α-cristobalite SiO2(101) with 4.9 single silanols per nm², reaction O-AlEt2* → O-AlHEt* + CH2=CH2 (β-hydride elimination; following O-H* + AlEt3 → O-AlEt2* + C2H6; the grafted Al is bonded to one O and one OH of the surface), 1.63 nm² cell by RPBE//r²SCAN+rVV10 (remark: not checked against measurements) -> energy barrier 1.67 eV, Ea,rev (from adsorbed products) 0.48 eV